Computed values

r2SCAN+rVV10 run on Ru(0001), with a quarter layer of O in hcp hollows (2×2), Cl atom (bonded to 3 Ru of the surface; one of 2 alike) of reacted GeCl4 (split into Cl2Ge (on O and Ru) and 2 × Cl (on Ru)), coverage 0.99 per nm² (remark: other products may be lower) finished: shortest adsorbate–surface Cl–Ru distance = 2.44 angstrom, maximum Cl–Ru bond distance to the substrate = 2.52 angstrom, height above the topmost non-hydrogen atom of the adsorbate-free surface = 0.8 angstrom